Simulation summary

Formula & Symmetry & System & Method & Substitution energy [eV] \\
\hline
ordered PbS$_{0.25}$Se$_{0.75}$ & R-3m, No. 166 & As replacing Se (site 1 of 2), substitution level 1/12 & GGA-PBEsol & 1.52 \\